DFT results

Pyrrole adsorbed on amorphous SiO2 with 4.1 OH per nm² (1.45 nm² cell) was studied in ωB97M-V//r²SCAN+rVV10 (remark: not checked against measurements; one patch of a glass that a learned potential made; the reference surface relaxed to a lower form; the slab has a lower form), where its molecular adsorption energy, E(surface + molecule) − E(surface) − E(molecule) equals -0.90 eV.